{"compound": "h-BN", "system": "+2% uniaxial deformation along [11-20]", "measured": "unstrained BN (hexagonal (h-BN), P63/mmc): a = 2.504, c = 6.661 Å; unstrained BN (hexagonal, P63/mmc): density 2.2 g/cm³", "method": "rev-vdW-DF2", "cell parameter a [Å]": 2.517, "length of lattice vector c [Å]": 6.574, "theoretical density [g cm⁻³]": 2.258, "mean NN distance [Å]": 1.451, "d_min(B–first shell) [Å]": 1.451, "longest B bond length in the first coordination shell [Å]": 1.468}
{"compound": "ordered In0.5Al0.5Bi", "space_group": "P-4m2", "method": "PBE", "cell parameter a [Å]": 4.697, "length of lattice vector c [Å]": 6.632, "theoretical density [g cm⁻³]": 6.352, "mean NN distance [Å]": 2.843, "d_min(Bi–first shell) [Å]": 2.810, "longest Bi bond length in the first coordination shell [Å]": 2.943}
{"compound": "K2AgGaH6", "space_group": "Fm-3m", "system": "at a pressure of 3 GPa", "method": "PBEsol", "cell parameter a [Å]": 7.618, "theoretical density [g cm⁻³]": 3.933, "mean NN distance [Å]": 2.030, "d_min(H–first shell) [Å]": 1.850, "longest H bond length in the first coordination shell [Å]": 1.959, "volume change [%]": -5.018}
{"compound": "BiIn3O6", "space_group": "R3", "method": "PBEsol", "cell parameter a [Å]": 5.653, "length of lattice vector c [Å]": 14.73, "theoretical density [g cm⁻³]": 7.934, "mean NN distance [Å]": 2.161}
{"compound": "ScCuTe2", "space_group": "P3m1", "system": "+1% uniaxial deformation along [11-20]", "method": "PBE", "cell parameter a [Å]": 4.234, "length of lattice vector c [Å]": 6.774, "theoretical density [g cm⁻³]": 5.703, "mean NN distance [Å]": 2.671, "d_min(Sc–first shell) [Å]": 2.910, "longest Sc bond length in the first coordination shell [Å]": 3.031}
{"compound": "Sn2Ge2SSe7", "space_group": "Cm", "system": "+3% uniaxial deformation along [001]", "method": "PBE+D3(BJ)", "cell parameter a [Å]": 24.27, "b [Å]": 3.678, "length of lattice vector c [Å]": 6.607, "theoretical density [g cm⁻³]": 5.641, "mean NN distance [Å]": 2.603, "d_min(Sn–first shell) [Å]": 2.634}
{"compound": "CuS2", "space_group": "Pnnm", "system": "+1% uniaxial deformation along [100]", "measured": "unstrained CuS2 (pyrite type, Pa-3): density 4.24 g/cm³", "method": "PBE", "cell parameter a [Å]": 4.767, "b [Å]": 5.831, "length of lattice vector c [Å]": 3.621, "theoretical density [g cm⁻³]": 4.213, "mean NN distance [Å]": 2.173, "d_min(S–first shell) [Å]": 2.036}
{"compound": "eta-Cu2In", "space_group": "P63/mmc", "system": "at a pressure of 6 GPa", "measured": "Cu2In (Ni2In type, P63/mmc) at ambient pressure: a = 4.278, c = 5.249 Å", "method": "PBE", "cell parameter a [Å]": 4.398, "length of lattice vector c [Å]": 5.274, "theoretical density [g cm⁻³]": 9.096, "mean NN distance [Å]": 2.572, "Cu-site bond distance averaged over the first neighbor shell [Å]": 2.786}
{"compound": "Ge3Cl8", "space_group": "P21/c", "system": "-0.8% uniaxial deformation along [010]", "method": "rev-vdW-DF2", "cell parameter a [Å]": 6.909, "b [Å]": 6.230, "length of lattice vector c [Å]": 13.26, "theoretical density [g cm⁻³]": 3.129, "mean NN distance [Å]": 2.368, "d_min(Ge–first shell) [Å]": 2.271}
{"compound": "MoWO6", "space_group": "Amm2", "system": "-0.8% biaxial strain in the (001) plane", "method": "PBEsol", "cell parameter a [Å]": 7.333, "b [Å]": 5.443, "length of lattice vector c [Å]": 5.562, "theoretical density [g cm⁻³]": 5.622, "mean NN distance [Å]": 1.784, "d_min(Mo–first shell) [Å]": 1.734}
{"compound": "CdMnSe2", "space_group": "Pm", "method": "r²SCAN", "cell parameter a [Å]": 7.324, "b [Å]": 4.260, "length of lattice vector c [Å]": 7.343, "theoretical density [g cm⁻³]": 5.000, "mean NN distance [Å]": 2.566, "conventional unit-cell parameter β [degrees]": 109.4}
{"compound": "SnRuAs2", "space_group": "R3m", "system": "at a pressure of 0.5 GPa", "method": "PBEsol", "cell parameter a [Å]": 4.024, "theoretical density [g cm⁻³]": 6.531, "mean NN distance [Å]": 2.429, "d_min(As–first shell) [Å]": 2.355, "longest As bond length in the first coordination shell [Å]": 2.649, "volume change [%]": -0.641}